DFT results

Calculations on Sr3Ru2S7 (space group C2/m, #12) with PBEsol yield a density of states within about 0.4 eV of the Fermi energy of 0.520 states/eV per atom. With LAK, we obtain for Pb2TiBiO6 (space group Fm-3m, #225) (at 4 GPa) a density of states within about 0.2 eV of the Fermi energy of 0.194 states/eV per atom. Calculations on Na2MgCd (space group P63/mmc) with LDA yield a volume per atom of 25.7 Å³ per atom. With SevenNet-0 (machine-learned potential), we obtain for MgSnO3 (space group R32, #155) a formation enthalpy of -2.11 eV per atom. With rev-vdW-DF2, we obtain for Si5C4Ge (space group P3m1, #156) a density of states within about 0.2 eV of the Fermi energy of 0.196 states/eV per atom. With PBE, we obtain for Au2CuSn (space group P-6m2) a volume per atom of 20.8 Å³ per atom. With HSE06@PBE, we obtain for KHAs2O6 (space group P2_1/c, #14) (+1.2% biaxial strain parallel to (100)) a calculated minimum direct band gap of 4.528 eV. With WC, we obtain for TiWSi2 (space group Pmm2) a density of states within about 0.2 eV of the Fermi energy of 0.421 states/eV per atom and a mean Fermi velocity ⟨vF⟩ of 5.769 10⁵ m/s.